Computed values

Compound	Space group	Theory	Result	experimental value
K$_{3}$SbS$_{4}$	R3c, no. 161	r²SCAN	density 2.60 g/cm^3; E$_{hull}$ (compound itself excluded from the hull) -42 meV/atom; E$_{coh}$ per atom 3.19 eV/atom	-
Ba$_{3}$KGe$_{4}$	Imm2, no. 44	r²SCAN	density 4.69 g/cm^3; E$_{hull}$ (compound itself excluded from the hull) 24 meV/atom; E$_{coh}$ per atom 3.40 eV/atom; DOS at E$_{F}$ 0.33 per eV per atom	-
CrBaS$_{3}$	P6$_{3}$/mmc, no. 194	r²SCAN	density 4.29 g/cm^3; E$_{hull}$ (compound itself excluded from the hull) 93 meV/atom; E$_{coh}$ per atom 4.32 eV/atom; DOS at E$_{F}$ 0.83 per eV per atom	-
Ba$_{2}$NF	I4$_{1}$/amd, no. 141	r²SCAN	density 5.51 g/cm^3; E$_{hull}$ (compound itself excluded from the hull) 42 meV/atom; E$_{coh}$ per atom 4.35 eV/atom	-
CsIF	I4/mmm, no. 139	r²SCAN	density 4.47 g/cm^3; E$_{hull}$ (compound itself excluded from the hull) 6 meV/atom; E$_{coh}$ per atom 2.87 eV/atom	-
CsKCl2F2	I4mm	r²SCAN	density 3.02 g/cm^3; E$_{hull}$ (compound itself excluded from the hull) 23 meV/atom; E$_{coh}$ per atom 2.97 eV/atom	-
MoLiS$_{2}$	P$\bar{1}$, no. 2	r2SCAN+rVV10	density 4.55 g/cm^3; E$_{hull}$ (compound itself excluded from the hull) 3 meV/atom; E$_{coh}$ per atom 4.60 eV/atom	-
Ba$_{2}$TlTeO$_{6}$	Fm$\bar{3}$m, no. 225	GGA-PBEsol	density 7.53 g/cm^3; DOS at E$_{F}$ 0.09 per eV per atom	-
Li4Sc2Si2O9	P1	r²SCAN	density 2.56 g/cm^3; E$_{hull}$ (compound itself excluded from the hull) 128 meV/atom; E$_{coh}$ per atom 5.83 eV/atom	-
Ag$_{2}$SrNaAs$_{2}$	P$\bar{3}$m1, no. 164	r²SCAN	density 5.58 g/cm^3; E$_{hull}$ (compound itself excluded from the hull) 54 meV/atom; E$_{coh}$ per atom 2.97 eV/atom; DOS at E$_{F}$ 0.29 per eV per atom	-
Ru2CdTe	Fm-3m	r²SCAN	density 11.13 g/cm^3; E$_{hull}$ (compound itself excluded from the hull) 585 meV/atom; E$_{coh}$ per atom 3.68 eV/atom; DOS at E$_{F}$ 0.28 per eV per atom	-
ThSe2	Amm2	rev-vdW-DF2	density 8.49 g/cm^3; E$_{hull}$ (compound itself excluded from the hull) 29 meV/atom	ThSe2 (PbCl2 type, Pnma): density = 8.5 g/cm³ (X-ray density, X-ray diffraction)
LiSbO$_{3}$	R3c, no. 161	r2SCAN+rVV10	density 5.79 g/cm^3; E$_{hull}$ (compound itself excluded from the hull) 14 meV/atom; E$_{coh}$ per atom 4.49 eV/atom	-
BaLi$_{2}$As$_{2}$	I4/mmm, no. 139	r²SCAN	density 4.53 g/cm^3; E$_{hull}$ (compound itself excluded from the hull) -29 meV/atom; E$_{coh}$ per atom 3.22 eV/atom	-
SnHgK	P6$_{3}$/mmc, no. 194	r2SCAN+rVV10	density 5.95 g/cm^3; E$_{hull}$ (compound itself excluded from the hull) 124 meV/atom; E$_{coh}$ per atom 1.91 eV/atom; DOS at E$_{F}$ 0.43 per eV per atom	-
TaBiRa$_{2}$O$_{6}$	I4/m, no. 87	r²SCAN	density 9.54 g/cm^3; E$_{hull}$ (compound itself excluded from the hull) -15 meV/atom; E$_{coh}$ per atom 5.73 eV/atom	-